Computed values

Calculations on rhombohedral In3Al5PAs7 (R3m, rhombohedral) with MACE-MPA-0 (machine-learned potential) (remark: without LO-TO splitting) yield a maximum zone-center phonon frequency (no LO-TO splitting) of 354 cm⁻¹.
With r2SCAN+D3(BJ), we obtain for monoclinic C28H16S2 (P21/c, monoclinic) (P = 6 GPa) (remark: without LO-TO splitting) a maximum zone-center phonon frequency (no LO-TO splitting) of 3335 cm⁻¹.
Calculations on orthorhombic NbTa2Ge2Si4 (Fmm2, orthorhombic) with PET-OMAD-S (machine-learned potential) (remark: without LO-TO splitting) yield a maximum zone-center phonon frequency (no LO-TO splitting) of 317 cm⁻¹.
Calculations on orthorhombic NbIrSi (Imma, orthorhombic) with MACE-MPA-0 (machine-learned potential) (remark: without LO-TO splitting) yield a maximum zone-center phonon frequency (no LO-TO splitting) of 377 cm⁻¹.
With PET-OMat-S (machine-learned potential), we obtain for tetragonal Ti2Ni4InGa (P4/mmm, tetragonal) (remark: without LO-TO splitting) a maximum zone-center phonon frequency (no LO-TO splitting) of 245 cm⁻¹.
With r2SCAN, we obtain for orthorhombic La2WO6 (Pmn21, orthorhombic) (-2.25% biaxial strain in (001), no Poisson relaxation) (remark: without LO-TO splitting) a maximum zone-center phonon frequency (no LO-TO splitting) of 913 cm⁻¹.
With HSE06+D3(BJ), we obtain for triclinic C16H30Si2 (P-1, triclinic) (P = 0.5 GPa) (remark: without LO-TO splitting) a maximum zone-center phonon frequency (no LO-TO splitting) of 3162 cm⁻¹.
With rVV10, we obtain for orthorhombic ZrSO (Pnma, orthorhombic) (remark: without LO-TO splitting) a maximum zone-center phonon frequency (no LO-TO splitting) of 564 cm⁻¹.
With HSE06+D3(BJ), we obtain for monoclinic C2H5N7O4 (P21/c, monoclinic) (P = 1.5 GPa) (remark: without LO-TO splitting) a maximum zone-center phonon frequency (no LO-TO splitting) of 3466 cm⁻¹.
Calculations on monoclinic PSeCl (P21/m, monoclinic) with r2SCAN+D3(BJ) (remark: doubtful: it relaxed to a cell whose proportions differ from the given one's by over 8%; without LO-TO splitting) yield a maximum zone-center phonon frequency (no LO-TO splitting) of 399 cm⁻¹.
Calculations on hexagonal BaCaPH (P63mc, hexagonal) with PBEsol (remark: without LO-TO splitting) yield a maximum zone-center phonon frequency (no LO-TO splitting) of 804 cm⁻¹.
With PET-MAD-S 1.6+D3(BJ) (machine-learned potential), we obtain for triclinic C4H4GaI3N2 (P-1, triclinic) (remark: without LO-TO splitting) a maximum zone-center phonon frequency (no LO-TO splitting) of 3186 cm⁻¹.